Calculated properties

Calculations on vanadium aluminum carbide (P63/mmc, #194) (MAX phase, shear system (10-10)[-12-10], all other stress components held at zero) with r2SCAN yield a strain along the plane normal under 1.4% shear of 0.0 %, a strain along the plane normal under 3.5% shear of 0.1 %, a strain along the plane normal under 7% shear of 0.4 %, a strain along the plane normal under 10.5% shear of 0.9 %, a strain along the plane normal under 14% shear of 1.5 % and a strain along the plane normal under 17.5% shear of 2.4 %.

With HISS, we obtain for a silicon dangling bond bonded to three N with As substituted for the silicon atom, near the interface of Si3N4 on the polar faces of GaN (interface 2 between GaN (N face, (000-1)) and amorphous Si3N4, 5.1 Å into the Si3N4) (remark: one site in one model; not checked against measurements) a passivation reaction energy (negative if exothermic) exchanging atoms with grey As and Si (Fermi level at mid-gap of GaN) of 1.00 eV.

Calculations on the 11 O atoms (those within 4 Å of the defect) at an O vacancy (charge 0; the missing O was bonded to 3 In and 1 Zn; nearest metals In at 2.2 Å, In at 2.3 Å, Zn at 2.4 Å, Zn at 3.2 Å and Zn at 3.2 Å) in amorphous multicomponent oxide with In, Ga and Zn cations in a mole ratio of 2:1:3 with r2SCAN (remark: not checked against measurements; a learned potential made the glass; it may ionize in a larger cell; includes a lasting rearrangement of the glass) yield an average initial-state O 1s BE shift vs. the same atoms in the defect-free cell of 0.10 eV.

With HSE06 on r2SCAN geometries, we obtain for a Ga atom (bonded to 5 O; 2.54 Å from the defect) at interstitial H (charge +1; as a hydroxyl; nearest metals Zn at 2.3 Å, Ga at 2.5 Å, In at 2.6 Å, In at 3.4 Å and In at 3.4 Å) in amorphous multicomponent oxide with In, Ga and Zn cations in a mole ratio of 4:1:1 (remark: such values missed their lab check; a learned potential made the glass; includes a lasting rearrangement of the glass) a ⁷¹Ga quadrupole coupling C_Q (eQV_zz/h) of 13.1 MHz.

Calculations on the (Cd(Ga) + V(N)) complex in gallium(III) nitride (ground-state structure at each charge state q) with r2SCAN (remark: not checked against measurements) yield a lowest principal elastic dipole moment at charge 0 (positive sign: defect expands the lattice) of 0.2 eV, a middle principal value of the elastic dipole tensor Pij at q = 0 (positive = expands the crystal) of 4.1 eV and a largest eigenvalue of the defect force-dipole tensor at charge 0 (positive when the defect expands the lattice) of 5.3 eV.

Calculations on the (Ga(Al) + N(O)) complex in theta-aluminum oxide (ground-state structure at each charge state q) with HSE06 (remark: not checked against measurements) yield a ΔEf (q = -1, EF = E_VBM) at a hydrostatic volume change ΔV/V0 = -1.5% of 116 meV, a ΔEf (q = -1, EF = E_VBM) at a hydrostatic volume change ΔV/V0 = +1.5% of -114 meV, an E_form(ε_biax = -2%) − E_form(ε_biax = 0), (001) plane, q = -1, EF = EV of 254 meV, an E_form(ε_biax = +2%) − E_form(ε_biax = 0), (001) plane, q = -1, EF = EV of -240 meV, a ΔE^f (q = -1, EF = Ev, σ ∥ [100], ε = -1%) of 40 meV and a ΔE^f (q = -1, EF = Ev, σ ∥ [100], ε = +1%) of -39 meV.

With transition-state theory with Eckart tunneling on ωB97M-V//ωB97X-D3(BJ), we obtain for gas-phase protolytic ligand exchange between VCl4 and (CH3)2NNH2 forming V(CH3N(CH3)NH)Cl3 and HCl (remark: this method missed its lab check on rates; overstated, as the saddle lies below the reactants) a log10 k at 100 °C (high-pressure limit, k in cm³ molecule⁻¹ s⁻¹) of -12.7, a log10 k at 200 °C (high-pressure limit, k in cm³ molecule⁻¹ s⁻¹) of -13.2, a log10 k at 300 °C (high-pressure limit, k in cm³ molecule⁻¹ s⁻¹) of -13.4 and a log10 k at 400 °C (high-pressure limit, k in cm³ molecule⁻¹ s⁻¹) of -13.6.

Calculations on the point defect Al(N) in aluminum nitride (μ_tot(q = 0) = 2 μB, μ_tot(q = -1) = 1 μB) with HISS (remark: such values missed their lab check) yield a PL FWHM (0 K, electron capture, initial charge 0) of 0.50 eV and a PL FWHM (0 K, hole capture, initial charge -1) of 0.51 eV.

With ωB97M-V/C-PCM//B3LYP-D4, we obtain for the aqueous cleavage of the Si-O bond of Si(C(CH3)3)(CH3)2-OSiH3 (a cluster model of a silylated oxide or low-k film) by water (helped by H3PO4) (3 further explicit waters, etchant at 1 mol/L, direct path with no adduct) (remark: this method missed its lab check; the change with temperature is unreliable) a lg(k/s⁻¹) per bond from Eyring theory at 80 °C and c(etchant) = 1 mol/L of -8.2 and a lg(k/s⁻¹) per bond from Eyring theory at 160 °C and c(etchant) = 1 mol/L of -6.2.

Calculations on a V_O–S complex near the Si(001)/HfO2 interface (0.3 Å inside the amorphous HfO2 layer from interface 1, the top (001) Si face) with TASK (remark: one site in one model; one charge is only metastable; the same calculation in HSE06 missed its lab check) yield a thermodynamic charge-state transition energy (+1/0) from the top of the silicon valence band of -0.22 eV.

With r2SCAN+rVV10 on r2SCAN geometries, we obtain for amorphous TiSi2O6 with one added Ir atom (q = -1, midgap Fermi level, mean over the most stable site in each supercell) (remark: not checked against measurements; a learned potential made the glass; the glass settled further in some cells) a dissolution energy relative to bulk Ir of 4.56 eV and an insertion energy relative to an isolated Ir atom of -3.01 eV.

With r2SCAN, we obtain for a Ga atom (bonded to 5 O; 3.25 Å from the defect) at an O vacancy holding two H (charge +2; as one H on metal and a hydroxyl; the missing O was bonded to 3 Ga; nearest metals Ga at 1.8 Å, Ga at 2.0 Å, Ga at 2.2 Å, Ga at 3.1 Å and Zn at 3.6 Å) in amorphous Ga-Zn oxide (Ga:Zn = 5:1) (remark: such values missed their lab check; a learned potential made the glass) a ⁷¹Ga quadrupole coupling C_Q (eQV_zz/h) of 8.4 MHz and a η (EFG) of 0.52.

Calculations on an ordered monolayer of the phosphonic acid C11H25O4P (R-PO(OH)2 → RPO3H* + ½ H2, R = 11-hydroxyundecyl) on clean TiN(100) surface with BEEF-vdW on rev-vdW-DF2 geometries (remark: this kind of calculation missed its lab check) yield a most stable coverage by energy per molecule (among 3.2, 3.74 and 4.48) of 4.48 molecules/nm².

With r2SCAN on HSE06 geometries, we obtain for the (W(Hf) + H(i)) complex in ordered Hf0.5Zr0.5O2 (Pc, #7) (polar orthorhombic phase, Hf and Zr in alternate (001) planes, charge +1, spin 1, about C1 symmetry, nucleus: Zr with 7 O at 2.03 to 2.27 Å, 3.37 Å from the atom with the most spin) (remark: not checked against measurements) an e²qQ/h (⁹¹Zr) of 21.7 MHz.

Calculations on monoclinic HfO2, space group P21/c, with Y on 9.38% and V on 9.38% of cation sites (zero stress, one Hf26Y3V3O64 special quasirandom structure (SQS)) with r2SCAN+rVV10 (remark: not checked against measurements) yield an orientationally averaged ε∞ of 4.88.

With rev-vdW-DF2, we obtain for the reaction Sc(acac)3* → Sc(CH3C(O)CHC(CH2)O)(acac)2* + H* on Al/Sc-terminated Al3Sc(111) precovered with 15.3 Al per nm² (2.03 nm² cell, acac: acetylacetonate) (remark: this method missed its lab check on clean surfaces' barriers; the surface itself rearranges; the layer rearranges into a higher form than its reference, and a lower one may exist) a transition-state energy referenced to the vapor-phase reactant of -1.07 eV.

Calculations on a Ta atom (bonded to 1 H at 1.78 Å, 2 O at 2.03 to 2.10 Å and 5 N at 2.25 to 2.44 Å; bonded to the added H; 0.5 Å outside the electrode's outer plane) at interstitial H (1.8 Å into the amorphous HfO2 from the electrode's outer plane) in a stack of TaN(001)/a-HfO2/TaN(001) MIM structure with 4.8 added oxygen atoms per nm² with PBEsol ΔSCF on r2SCAN geometries (remark: atoms' shifts narrowly missed their lab check; one small model of the interface; the stack has a lower, rebuilt form) yield a Ta 4f binding energy shift with respect to the same atom without the defect of -0.10 eV, a contribution of initial-state effects to the tantalum 4f XPS shift compared with the same atom without the defect of -0.18 eV and a final-state component of the Ta 4f CLS vs. the same atom in the defect-free cell of 0.08 eV.

With r2SCAN+rVV10, we obtain for a ferroelectric o-phase (Pca21) ZrO2 (001) layer between two grounded Mo (110) contacts (8 cation planes thick, bcc Mo strained to fit the film, abrupt single-domain model, polarization counted from cubic fluorite, with 1 O removed for each outermost cation at its top interface, polarized toward the top interface, at the interface that the polarization points toward) (remark: not checked against measurements; the film reconstructed here) a N_contacts/A for Zr(film)–Mo(electrode) of 33.8 per nm², a smallest interatomic separation between film-side Zr and electrode-side Mo of 2.68 angstrom and an average length of interfacial contacts between Zr atoms of the film and Mo atoms of the electrode of 3.27 angstrom.

With r2SCAN-D4//ωB97X-D3(BJ), we obtain for the exchange reaction Mo(CH3)Cl3(g) + Al(CH3)3(g) → Mo(CH3)2Cl2(g) + Al(CH3)2Cl(g) (remark: not checked against measurements) an enthalpy change of the reaction at 298 K of -41.5 kJ mol⁻¹.

With RPBE, we obtain for Ti substituting for Al at the Σ7 (321)[-111] symmetric tilt grain boundary in CsCl-type RuAl (one solute atom per 1.00 nm²) (remark: not checked against measurements) an E_seg at the most stable segregation site, relative to a substitutional site in bulk RuAl (negative if bound) of 0.04 eV.

With rev-vdW-DF2, we obtain for AlCpI adsorbed on Al/Cu-terminated θ-CuAl2(101) (remark: this method missed its lab check; some starts fell apart, so it may be short-lived) a formation energy taking Al(s), CH4(g), HI(g) and H2(g) as the reference states of 3.68 eV.

Calculations on the reaction Ge-Se + CH3OH → Ge-OCH3 + H-Se of one molecule with one Ge-Se bond in amorphous GeSe (at one 2.41 Å bond picked for a low transition state and for a low product, with the attacked Ge bonded to 1 Se and 3 Ge, and the leaving Se to 2 Ge at an angle of 113° to the bond) with PBE0-D3(BJ) on r2SCAN+rVV10 geometries (remark: not checked against measurements; a learned potential made the glass) yield a ΔE(free molecule + empty glass → pre-reaction complex) of -0.79 eV.

Calculations on a Zn atom (bonded to 5 O; 3.52 Å from the defect) at an O vacancy with one H 4.2 Å away (charge -1; as H on metal; the missing O was bonded to 4 Zn; the metals nearest to the vacant site are Zn at 1.5 Å, Zn at 1.7 Å, In at 2.1 Å, Zn at 2.7 Å and Zn at 3.3 Å) in amorphous multicomponent oxide with In, Ga and Zn cations in a mole ratio of 1:1:4 with r2SCAN (remark: not checked against measurements; a learned potential made the glass; it may ionize in a larger cell; metals trap two of the electrons, and in HSE06 such forms are almost never as stable as charge +1; without the cell's charged background, about 0.2 eV higher per unit of positive charge; with the core hole its sign may differ) yield an initial-state Zn 1s core-level shift (CLS) from the mean Zn binding energy in the defect-free film of -0.33 eV and a Zn 1s BE shift (initial state only, same atom, defective minus pristine) of 0.13 eV.

With LAK on r2SCAN geometries, we obtain for an O atom (bonded to 1 Ga and 3 Zn; 3.51 Å from the defect) at interstitial H (charge -1; as a hydroxyl; nearest metals Ga at 2.4 Å, Zn at 2.6 Å, Zn at 2.7 Å, Zn at 2.8 Å and Zn at 2.8 Å) in amorphous gallium-zinc oxide (1:5 Ga:Zn) (remark: such values missed their lab check; a learned potential made the glass; metals trap two of the electrons, and in HSE06 such forms are almost never as stable as charge +1; includes a lasting rearrangement of the glass; the sign means little, as η is near 1) an oxygen-17 quadrupolar coupling C_Q of -2.53 MHz.

With r2SCAN, we obtain for an extra Ag atom in amorphous Ta2O5 (Fermi level at mid-gap) (remark: not checked against measurements; a learned potential made the glass) a ground-state charge state of 1 e.

Calculations on the (Y(Ge) + H(i)) complex in α-quartz germania (charge 0, C1 symmetry, local vibrational mode: the 3rd highest of 4, mostly of atoms other than the defect's H, in a phonon gap) with HSE06 at r2SCAN's lattice (remark: its lab check passed, but had no case like this) yield a harmonic wavenumber for a supercell of 72 lattice sites with single-k-point sampling of 691 cm^-1.

With ωB97X-D3(BJ), we obtain for gaseous CoCp(CO)(NCMe)⁻ (doublet, in loosely held pieces, anion of: (acetonitrile)(carbonyl)(cyclopentadienyl)cobalt) a smallest Co–C separation of 1.685 angstrom and a r(Co-N) of 6.229 angstrom.

Calculations on polar orthorhombic ZrO2 (space group Pca2₁) (lattice-matched to the polar phase's (011) plane under -2% biaxial strain, in its own preferred orientation by energy) with r2SCAN+rVV10 yield a cell volume per cation of 33.17 Å³ and an average biaxial film stress σf (compressive negative) of -7.7 GPa.

Calculations on the wet-etch step in which aqueous OH⁻ breaks the Ge-O bond of the GeO2 cluster model Ge(OH)3-OGe(OH)3 (4 added explicit waters, c(etchant) = 1 mol/L, along the associative path) with r2SCAN-D4/SMD//B3LYP-D4 (remark: this method missed its lab check) yield a ΔG‡ at 25 °C (maximum rise in G from the reactants or any prior minimum) of 31.0 kJ mol⁻¹ and a lg(k/s⁻¹) per bond from Eyring theory at 25 °C and c(etchant) = 1 mol/L of 7.4.

Calculations on reacted atomic N (turned into NH (with H from the slab, on O)) on α-cristobalite SiO2(101) with 4.9 single silanols per nm² (coverage 0.61 per nm²) with r2SCAN on r2SCAN+rVV10 geometries (remark: other products may be lower) yield a vacuum level (VL) shift due to the adsorbate, referenced to the adsorbate-free surface of -0.08 eV.

Calculations on the point defect Cu(Hf) in hafnium orthosilicate (I41/amd, #141) (charge -1, spin 1, about C2v symmetry, nucleus: Si with 4 O at 1.63 Å, 3.39 Å from the atom with the most spin, mean of 2 alike) with r2SCAN on HSE06 geometries yield a net spin within the atom's Voronoi cell of 0.003 electrons.

Calculations on gas-phase CoCl(CO)2⁺ production via e⁻ + CoCl(CO)3 → CoCl(CO)2⁺ + CO + 2e⁻ with CCSD(T)//ωB97X-D3(BJ) (remark: not checked against measurements; some of this molecule's thresholds have a large triples correction; a ground state's spin is unsure) yield a thermochemical reaction threshold ΔE(0 K) of 9.71 eV.